Computed values

- amorphous In-Ga-Zn-O (In:Ga:Zn = 1:1:2), O atom (bonded to 4 Zn; 2.52 Å from the defect) at an O vacancy (charge +2; the missing O was bonded to 1 In, 1 Ga and 2 Zn; nearest metals Zn at 1.7 Å, In at 2.3 Å, Ga at 2.5 Å, Zn at 3.1 Å and Zn at 3.3 Å): r²SCAN (remark: not checked against measurements; a learned potential made the glass; includes a lasting rearrangement of the glass; without the cell's charged background, about 0.2 eV higher per unit of positive charge; with the core hole its sign may differ) O 1s binding energy shift in the initial-state approximation, relative to the O mean in the pristine film 0.67 eV, initial-state chemical shift of the O 1s XPS binding energy from the same atom's defect-free value 0.41 eV
- BPSG with an atomic ratio B:P:Si = 3:2:14 (modeled as Si28B6P4O75), reaction P=O + H2O → P(OH)-OH of one molecule with one P=O bond, at one 1.45 Å bond picked as typical, with the attacked P bonded to O at 1.45, O at 1.57, O at 1.57 and O at 1.58 Å, and the double bond's O to P at 1.45 Å, the 2nd of 2 such: PBE0-D3(BJ) on r²SCAN+rVV10 geometries (remark: barely checked against measurements; the glass is a bond-switching model; probably about 0.2 eV too low, to judge by coupled cluster on molecules) ΔE‡ (relative to the separated gas molecule and glass) 1.00 eV, ETS − E(lowest state of the molecule beside the bond) 1.72 eV
- amorphous In-Ga-Zn-O (In:Ga:Zn = 5:1:3), In atom (bonded to 6 O; 3.46 Å from the defect) at interstitial H (charge -1; as H on metal; nearest metals Zn at 1.7 Å, In at 2.0 Å, In at 3.0 Å, Zn at 3.1 Å and In at 3.5 Å): r²SCAN (remark: such values missed their lab check, which had only other elements; a learned potential made the glass; usually not the lowest form at this charge) ¹¹⁵In NMR quadrupolar coupling parameter C_Q -139 MHz, quadrupole asymmetry parameter η 0.33
- gaseous Mo(allyl)(CO)⁻, triplet, anion of: (allyl)(carbonyl)molybdenum: B2GP-PLYP-D3(BJ)//ωB97X-D3(BJ) (remark: the singlet is spin-contaminated, so the true gap is probably about twice this; a ground state's spin is unsure; spin-contaminated) relative electronic energy of the singlet (triplet = 0) 0.01 eV
- a free-standing (100) film of 6 cation layers cut from monoclinic (P21/c) Hf0.5Zr0.5O2, Hf and Zr in alternate planes, with 2 NH3 taken up on each face per 27 Å² cell: r²SCAN+rVV10 (remark: not checked against measurements) σ_surf along the 5.21 Å cell vector (tension-positive convention) -0.48 N/m, in-plane surface stress normal to the 5.21 Å lattice vector (positive = tensile) 0.32 N/m, absolute in-plane shear surface stress parallel to the 5.21 Å cell edge 0.00 N/m
- polar orthorhombic (Pca21) Hf0.5Zr0.5O2 with Lu on 12.5% of the cation sites and Ta on 12.5% of the cation sites, stress-free, one quasi-random Hf12Zr12Lu4Ta4O64 cell: r²SCAN+rVV10 volume per cation 33.54 Å³, mean displacement of the anions along the polar axis from the cubic fluorite positions 0.288 angstrom
- one copper adatom on a 1×1 commensurate nickel overlayer two atomic layers thick on Co(0001): RPBE (remark: not checked against measurements; the added element's arrangement is assumed) hopping diffusion barrier E_hop along the lowest-barrier direction 0.059 eV
- amorphous In-Ga-Zn oxide (In:Ga:Zn = 3:1:1), In atom (bonded to 5 O at 2.05 to 2.31 Å) (the higher in coupling of 2 such), defect-free, quenched sample 2: r²SCAN (remark: such values missed their lab check, which had only other elements; a learned potential made the glass) ¹¹⁵In NMR quadrupolar coupling parameter C_Q -161 MHz, quadrupole asymmetry parameter η 0.86